| crystal | symmetry | system | functional | remark | result |
|---|---|---|---|---|---|
| monoclinic intermetallic PdBi | P2_1/c | r2SCAN-relaxed structure, a < c < b | PBEsol + Boltzmann transport with a constant mean free path | the same calculation in r2SCAN missed its lab check | ordinary ⟨R_H⟩ (295 K, B → 0, orientation average) 0.176 ×10⁻¹⁰ m³/C |
| potarite (PdHg) | P4/mmm | - | RPBE + Boltzmann transport with electron-phonon scattering | the same calculation in r2SCAN missed its lab check on Hall coefficients for a constant mean free path | initial slope dρ_H/dB of the ordinary Hall resistivity for B ∥ a at 295 K (negative if electron-like) -0.957 ×10⁻¹⁰ m³/C; weak-field ordinary Hall constant at 295 K for a c-axis field (positive if hole-like) 0.524 ×10⁻¹⁰ m³/C; ordinary ⟨R_H⟩ (295 K, B → 0, orientation average) -0.463 ×10⁻¹⁰ m³/C; lattice-scattering-limited Hall mobility at 295 K based on averages over directions 9.1 cm2/V·s |
| orthorhombic iodine | Immm | structure optimized with r2SCAN, axes chosen so that c > b > a | LAK + Boltzmann transport with a constant relaxation time | the same calculation in r2SCAN missed its lab check on Hall coefficients for a constant mean free path; without dispersion, so weakly bound layers or chains may lie too far apart; the lattice has imaginary phonons at 295 K in one or more functionals; a component's sign depends on the scattering that is assumed; so anisotropic that a polycrystal's value can lie far from the mean; numerically unsure, as it hardly conducts in one direction | initial slope dρ_H/dB of the ordinary Hall resistivity for B ∥ a at 295 K (negative if electron-like) 7.33 ×10⁻¹⁰ m³/C; ordinary Hall coefficient R_0 at 295 K in a weak field parallel to b (negative for electron-like carriers) -0.376 ×10⁻¹⁰ m³/C; weak-field ordinary Hall constant at 295 K for a c-axis field (positive if hole-like) 0.765 ×10⁻¹⁰ m³/C; ordinary ⟨R_H⟩ (295 K, B → 0, orientation average) 2.57 ×10⁻¹⁰ m³/C |
| orthorhombic intermetallic K2SrIn7 | Cmcm | structure optimized with r2SCAN, axes chosen so that c > b > a | LAK + Boltzmann transport with a constant relaxation time | the same calculation in r2SCAN missed its lab check on Hall coefficients for a constant mean free path | initial slope dρ_H/dB of the ordinary Hall resistivity for B ∥ a at 295 K (negative if electron-like) -4.67 ×10⁻¹⁰ m³/C; ordinary Hall coefficient R_0 at 295 K in a weak field parallel to b (negative for electron-like carriers) 13.5 ×10⁻¹⁰ m³/C; weak-field ordinary Hall constant at 295 K for a c-axis field (positive if hole-like) 15.8 ×10⁻¹⁰ m³/C; ordinary ⟨R_H⟩ (295 K, B → 0, orientation average) 8.21 ×10⁻¹⁰ m³/C |
| cubic potassium hexaboride | Pm-3m | relaxed using the r2SCAN functional | r2SCAN + Boltzmann transport with a constant mean free path | this method missed its lab check | ordinary Hall effect (OHE) coefficient at 295 K (weak field, negative for electrons) 3.50 ×10⁻¹⁰ m³/C |
| CuNbTe2 | P21/m | r2SCAN structure, axes b < a < c | r2SCAN + spin-orbit coupling + Boltzmann transport with a constant mean free path | the same calculation in r2SCAN missed its lab check; so anisotropic that a polycrystal's value can lie far from the mean | ordinary ⟨R_H⟩ (295 K, B → 0, orientation average) 0.060 ×10⁻¹⁰ m³/C |
| LaMg2Ni | Cmcm | r2SCAN structure, axes a < c < b | HSE06 + Boltzmann transport with a constant relaxation time | the same calculation in r2SCAN missed its lab check on Hall coefficients for a constant mean free path; a component's sign depends on the scattering that is assumed; so anisotropic that a polycrystal's value can lie far from the mean | initial slope dρ_H/dB of the ordinary Hall resistivity for B ∥ a at 295 K (negative if electron-like) 5.83 ×10⁻¹⁰ m³/C; ordinary Hall coefficient R_0 at 295 K in a weak field parallel to b (negative for electron-like carriers) -1.67 ×10⁻¹⁰ m³/C; weak-field ordinary Hall constant at 295 K for a c-axis field (positive if hole-like) -7.15 ×10⁻¹⁰ m³/C; ordinary ⟨R_H⟩ (295 K, B → 0, orientation average) -0.998 ×10⁻¹⁰ m³/C |
| hexagonal lanthanum nickel antimonide LaNiSb | P6_3/mmc | relaxed using the r2SCAN functional | PBEsol + Boltzmann transport with a constant mean free path | the same calculation in r2SCAN missed its lab check; the mean Hall coefficient's sign depends on the scattering that is assumed; so anisotropic that a polycrystal's value can lie far from the mean | initial slope dρ_H/dB of the ordinary Hall resistivity for B ∥ a at 295 K (negative if electron-like) -6.84 ×10⁻¹⁰ m³/C; weak-field ordinary Hall constant at 295 K for a c-axis field (positive if hole-like) -0.521 ×10⁻¹⁰ m³/C; ordinary ⟨R_H⟩ (295 K, B → 0, orientation average) -4.73 ×10⁻¹⁰ m³/C |
| cubic intermetallic Sr3Ir4Sn4 | I-43m | relaxed using the r2SCAN functional | LAK + Boltzmann transport with a constant relaxation time | the same calculation in r2SCAN missed its lab check on Hall coefficients for a constant mean free path; the mean Hall coefficient's sign depends on the scattering that is assumed | ordinary Hall effect (OHE) coefficient at 295 K (weak field, negative for electrons) -14.3 ×10⁻¹⁰ m³/C |
| antiperovskite La3AlN | - | relaxed using the r2SCAN functional | HSE06 + Boltzmann transport with a constant relaxation time | the same calculation in r2SCAN missed its lab check on Hall coefficients for a constant mean free path; without dispersion, so weakly bound layers or chains may lie too far apart | ordinary Hall effect (OHE) coefficient at 295 K (weak field, negative for electrons) -4.74 ×10⁻¹⁰ m³/C |
| cubic rubidium hexabromoantimonate(IV) | Fm-3m | relaxed using the r2SCAN functional | r2SCAN + Boltzmann transport with a constant relaxation time | this method missed its lab check on Hall coefficients for a constant mean free path; without dispersion, so weakly bound layers or chains may lie too far apart | ordinary Hall effect (OHE) coefficient at 295 K (weak field, negative for electrons) -10.2 ×10⁻¹⁰ m³/C |
| cubic intermetallic Li2CdPb | Fm-3m | relaxed using the r2SCAN functional | r2SCAN + spin-orbit coupling + Boltzmann transport with a constant relaxation time | the same calculation in r2SCAN missed its lab check on Hall coefficients for a constant mean free path; the mean Hall coefficient's sign depends on the scattering that is assumed | ordinary Hall effect (OHE) coefficient at 295 K (weak field, negative for electrons) -2.19 ×10⁻¹⁰ m³/C |
| Ta5Ga3 | I4/mcm | r2SCAN structure | HSE06 + Boltzmann transport with a constant relaxation time | the same calculation in r2SCAN missed its lab check on Hall coefficients for a constant mean free path; so anisotropic that a polycrystal's value can lie far from the mean | initial slope dρ_H/dB of the ordinary Hall resistivity for B ∥ a at 295 K (negative if electron-like) 9.05 ×10⁻¹⁰ m³/C; weak-field ordinary Hall constant at 295 K for a c-axis field (positive if hole-like) 10.3 ×10⁻¹⁰ m³/C; ordinary ⟨R_H⟩ (295 K, B → 0, orientation average) 9.47 ×10⁻¹⁰ m³/C |
| rhombohedral silver indium selenide | R-3m | relaxed using the r2SCAN functional | r2SCAN + spin-orbit coupling + Boltzmann transport with a constant mean free path | the same calculation in r2SCAN missed its lab check; it has a gap, or nearly one, in some functional, so may be no metal; the lattice has imaginary phonons at 295 K in one or more functionals; the mean Hall coefficient's sign depends on the scattering that is assumed | initial slope dρ_H/dB of the ordinary Hall resistivity for B ∥ a at 295 K (negative if electron-like) 4.51 ×10⁻¹⁰ m³/C; weak-field ordinary Hall constant at 295 K for a c-axis field (positive if hole-like) 28.9 ×10⁻¹⁰ m³/C; ordinary ⟨R_H⟩ (295 K, B → 0, orientation average) 12.6 ×10⁻¹⁰ m³/C |
| orthorhombic zirconium titanium oxide ZrTi2O | Cmmm | r2SCAN-relaxed structure, c < a < b | PBEsol + Boltzmann transport with a constant relaxation time | the same calculation in r2SCAN missed its lab check on Hall coefficients for a constant mean free path; the mean Hall coefficient's sign depends on the scattering that is assumed | initial slope dρ_H/dB of the ordinary Hall resistivity for B ∥ a at 295 K (negative if electron-like) -2.39 ×10⁻¹⁰ m³/C; ordinary Hall coefficient R_0 at 295 K in a weak field parallel to b (negative for electron-like carriers) 4.37 ×10⁻¹⁰ m³/C; weak-field ordinary Hall constant at 295 K for a c-axis field (positive if hole-like) -2.19 ×10⁻¹⁰ m³/C; ordinary ⟨R_H⟩ (295 K, B → 0, orientation average) -0.071 ×10⁻¹⁰ m³/C |
| orthorhombic zirconium nickel silicide ZrNiSi | Pnma | structure optimized with r2SCAN, axes chosen so that c > a > b | PBEsol + Boltzmann transport with a constant relaxation time | the same calculation in r2SCAN missed its lab check on Hall coefficients for a constant mean free path | initial slope dρ_H/dB of the ordinary Hall resistivity for B ∥ a at 295 K (negative if electron-like) -79.3 ×10⁻¹⁰ m³/C; ordinary Hall coefficient R_0 at 295 K in a weak field parallel to b (negative for electron-like carriers) 11.5 ×10⁻¹⁰ m³/C; weak-field ordinary Hall constant at 295 K for a c-axis field (positive if hole-like) 58.0 ×10⁻¹⁰ m³/C; ordinary ⟨R_H⟩ (295 K, B → 0, orientation average) -3.28 ×10⁻¹⁰ m³/C |
| rhombohedral potassium gold germanide K4Au7Ge2 | R-3m | relaxed using the r2SCAN functional | LAK + Boltzmann transport with a constant mean free path | the same calculation in r2SCAN missed its lab check | initial slope dρ_H/dB of the ordinary Hall resistivity for B ∥ a at 295 K (negative if electron-like) -3.87 ×10⁻¹⁰ m³/C; weak-field ordinary Hall constant at 295 K for a c-axis field (positive if hole-like) -23.2 ×10⁻¹⁰ m³/C; ordinary ⟨R_H⟩ (295 K, B → 0, orientation average) -10.3 ×10⁻¹⁰ m³/C |
| ScRu6P4 | P-6m2 | r2SCAN structure | PBEsol + Boltzmann transport with a constant mean free path | the same calculation in r2SCAN missed its lab check; a component's sign depends on the scattering that is assumed; so anisotropic that a polycrystal's value can lie far from the mean | initial slope dρ_H/dB of the ordinary Hall resistivity for B ∥ a at 295 K (negative if electron-like) 0.838 ×10⁻¹⁰ m³/C; weak-field ordinary Hall constant at 295 K for a c-axis field (positive if hole-like) -1.42 ×10⁻¹⁰ m³/C; ordinary ⟨R_H⟩ (295 K, B → 0, orientation average) 0.084 ×10⁻¹⁰ m³/C |
| orthorhombic lanthanum copper germanide LaCuGe2 | Cmcm | r2SCAN-relaxed structure, c < a < b | r2SCAN + spin-orbit coupling + Boltzmann transport with a constant mean free path | the same calculation in r2SCAN missed its lab check; the mean Hall coefficient's sign depends on the scattering that is assumed; so anisotropic that a polycrystal's value can lie far from the mean | initial slope dρ_H/dB of the ordinary Hall resistivity for B ∥ a at 295 K (negative if electron-like) -0.264 ×10⁻¹⁰ m³/C; ordinary Hall coefficient R_0 at 295 K in a weak field parallel to b (negative for electron-like carriers) -1.23 ×10⁻¹⁰ m³/C; weak-field ordinary Hall constant at 295 K for a c-axis field (positive if hole-like) 0.167 ×10⁻¹⁰ m³/C; ordinary ⟨R_H⟩ (295 K, B → 0, orientation average) -0.443 ×10⁻¹⁰ m³/C |
| orthorhombic calcium platinum silicide CaPtSi | Pnma | structure optimized with r2SCAN, axes chosen so that c > a > b | HSE06 + Boltzmann transport with a constant relaxation time | the same calculation in r2SCAN missed its lab check on Hall coefficients for a constant mean free path; a component's sign depends on the scattering that is assumed | initial slope dρ_H/dB of the ordinary Hall resistivity for B ∥ a at 295 K (negative if electron-like) 3.36 ×10⁻¹⁰ m³/C; ordinary Hall coefficient R_0 at 295 K in a weak field parallel to b (negative for electron-like carriers) -1.88 ×10⁻¹⁰ m³/C; weak-field ordinary Hall constant at 295 K for a c-axis field (positive if hole-like) 0.929 ×10⁻¹⁰ m³/C; ordinary ⟨R_H⟩ (295 K, B → 0, orientation average) 0.805 ×10⁻¹⁰ m³/C |
| ZrGe2 | Cmcm | r2SCAN structure, axes c < a < b | LAK + Boltzmann transport with a constant relaxation time | the same calculation in r2SCAN missed its lab check on Hall coefficients for a constant mean free path; so anisotropic that a polycrystal's value can lie far from the mean | initial slope dρ_H/dB of the ordinary Hall resistivity for B ∥ a at 295 K (negative if electron-like) -25.9 ×10⁻¹⁰ m³/C; ordinary Hall coefficient R_0 at 295 K in a weak field parallel to b (negative for electron-like carriers) -3.04 ×10⁻¹⁰ m³/C; weak-field ordinary Hall constant at 295 K for a c-axis field (positive if hole-like) -30.6 ×10⁻¹⁰ m³/C; ordinary ⟨R_H⟩ (295 K, B → 0, orientation average) -19.8 ×10⁻¹⁰ m³/C |
| hexagonal lithium zinc silicide Li2ZnSi | P6_3/mmc | relaxed using the r2SCAN functional | HSE06 + Boltzmann transport with a constant mean free path | the same calculation in r2SCAN missed its lab check; so anisotropic that a polycrystal's value can lie far from the mean | initial slope dρ_H/dB of the ordinary Hall resistivity for B ∥ a at 295 K (negative if electron-like) -23.6 ×10⁻¹⁰ m³/C; weak-field ordinary Hall constant at 295 K for a c-axis field (positive if hole-like) 27.6 ×10⁻¹⁰ m³/C; ordinary ⟨R_H⟩ (295 K, B → 0, orientation average) -6.53 ×10⁻¹⁰ m³/C |
| hexagonal intermetallic LuNiAl | P-62m | relaxed using the r2SCAN functional | r2SCAN + Boltzmann transport with a constant mean free path | this method missed its lab check; a component's sign depends on the scattering that is assumed; the bands' parts of the mean Hall coefficient nearly cancel, so unequal scattering could change even its sign; so anisotropic that a polycrystal's value can lie far from the mean | initial slope dρ_H/dB of the ordinary Hall resistivity for B ∥ a at 295 K (negative if electron-like) 0.968 ×10⁻¹⁰ m³/C; weak-field ordinary Hall constant at 295 K for a c-axis field (positive if hole-like) -0.181 ×10⁻¹⁰ m³/C; ordinary ⟨R_H⟩ (295 K, B → 0, orientation average) 0.585 ×10⁻¹⁰ m³/C |
| orthorhombic intermetallic SrIn | Fdd2 | r2SCAN-relaxed structure, c < a < b | r2SCAN + spin-orbit coupling + Boltzmann transport with a constant mean free path | the same calculation in r2SCAN missed its lab check; its Fermi surface is small, so slight doping could change this greatly; so anisotropic that a polycrystal's value can lie far from the mean | initial slope dρ_H/dB of the ordinary Hall resistivity for B ∥ a at 295 K (negative if electron-like) -32.0 ×10⁻¹⁰ m³/C; ordinary Hall coefficient R_0 at 295 K in a weak field parallel to b (negative for electron-like carriers) 69.7 ×10⁻¹⁰ m³/C; weak-field ordinary Hall constant at 295 K for a c-axis field (positive if hole-like) -84.0 ×10⁻¹⁰ m³/C; ordinary ⟨R_H⟩ (295 K, B → 0, orientation average) -15.5 ×10⁻¹⁰ m³/C |
| tetragonal yttrium platinum silicide YPt2Si2 | I4/mmm | relaxed using the r2SCAN functional | r2SCAN + spin-orbit coupling + Boltzmann transport with a constant relaxation time | the same calculation in r2SCAN missed its lab check on Hall coefficients for a constant mean free path | initial slope dρ_H/dB of the ordinary Hall resistivity for B ∥ a at 295 K (negative if electron-like) 2.07 ×10⁻¹⁰ m³/C; weak-field ordinary Hall constant at 295 K for a c-axis field (positive if hole-like) -1.10 ×10⁻¹⁰ m³/C; ordinary ⟨R_H⟩ (295 K, B → 0, orientation average) 1.01 ×10⁻¹⁰ m³/C |
| Nb2C | Pnma | r2SCAN structure, axes b < c < a | r2SCAN + Boltzmann transport with a constant relaxation time | this method missed its lab check on Hall coefficients for a constant mean free path | initial slope dρ_H/dB of the ordinary Hall resistivity for B ∥ a at 295 K (negative if electron-like) -11.6 ×10⁻¹⁰ m³/C; ordinary Hall coefficient R_0 at 295 K in a weak field parallel to b (negative for electron-like carriers) -50.1 ×10⁻¹⁰ m³/C; weak-field ordinary Hall constant at 295 K for a c-axis field (positive if hole-like) -19.3 ×10⁻¹⁰ m³/C; ordinary ⟨R_H⟩ (295 K, B → 0, orientation average) -27.0 ×10⁻¹⁰ m³/C |
| V2H | C2/m | r2SCAN structure, axes b < a < c | HSE06 + Boltzmann transport with a constant mean free path | the same calculation in r2SCAN missed its lab check; the lattice has imaginary phonons at 295 K in one or more functionals | ordinary ⟨R_H⟩ (295 K, B → 0, orientation average) 1.46 ×10⁻¹⁰ m³/C |
| Pt2Mo-type VNi2 | Immm | r2SCAN structure, axes a < b < c | r2SCAN + Boltzmann transport with a constant relaxation time | this method missed its lab check on Hall coefficients for a constant mean free path; a component's sign depends on the scattering that is assumed; so anisotropic that a polycrystal's value can lie far from the mean | initial slope dρ_H/dB of the ordinary Hall resistivity for B ∥ a at 295 K (negative if electron-like) 1.63 ×10⁻¹⁰ m³/C; ordinary Hall coefficient R_0 at 295 K in a weak field parallel to b (negative for electron-like carriers) -0.416 ×10⁻¹⁰ m³/C; weak-field ordinary Hall constant at 295 K for a c-axis field (positive if hole-like) 0.813 ×10⁻¹⁰ m³/C; ordinary ⟨R_H⟩ (295 K, B → 0, orientation average) 0.677 ×10⁻¹⁰ m³/C |
| rocksalt hafnium carbide | - | relaxed using the r2SCAN functional | r2SCAN + Boltzmann transport with a constant mean free path | this method missed its lab check; the mean Hall coefficient's sign depends on the scattering that is assumed; the bands' parts of the mean Hall coefficient nearly cancel, so unequal scattering could change even its sign | ordinary Hall effect (OHE) coefficient at 295 K (weak field, negative for electrons) -4.93 ×10⁻¹⁰ m³/C |
| Ta2N | P-3m1 | - | PBEsol + Boltzmann transport with electron-phonon scattering | the same calculation in r2SCAN missed its lab check on Hall coefficients for a constant mean free path | initial slope dρ_H/dB of the ordinary Hall resistivity for B ∥ a at 295 K (negative if electron-like) -0.995 ×10⁻¹⁰ m³/C; weak-field ordinary Hall constant at 295 K for a c-axis field (positive if hole-like) -0.430 ×10⁻¹⁰ m³/C; ordinary ⟨R_H⟩ (295 K, B → 0, orientation average) -0.807 ×10⁻¹⁰ m³/C; lattice-scattering-limited Hall mobility at 295 K based on averages over directions 5.7 cm2/V·s |
| Ta3AlC2 MAX phase | - | relaxed using the r2SCAN functional | LAK + Boltzmann transport with a constant mean free path | the same calculation in r2SCAN missed its lab check | initial slope dρ_H/dB of the ordinary Hall resistivity for B ∥ a at 295 K (negative if electron-like) 9.22 ×10⁻¹⁰ m³/C; weak-field ordinary Hall constant at 295 K for a c-axis field (positive if hole-like) -52.2 ×10⁻¹⁰ m³/C; ordinary ⟨R_H⟩ (295 K, B → 0, orientation average) -11.2 ×10⁻¹⁰ m³/C |
| Zr2Ga | I4/mcm | r2SCAN structure | HSE06 + Boltzmann transport with a constant mean free path | the same calculation in r2SCAN missed its lab check | initial slope dρ_H/dB of the ordinary Hall resistivity for B ∥ a at 295 K (negative if electron-like) 0.557 ×10⁻¹⁰ m³/C; weak-field ordinary Hall constant at 295 K for a c-axis field (positive if hole-like) 4.41 ×10⁻¹⁰ m³/C; ordinary ⟨R_H⟩ (295 K, B → 0, orientation average) 1.84 ×10⁻¹⁰ m³/C |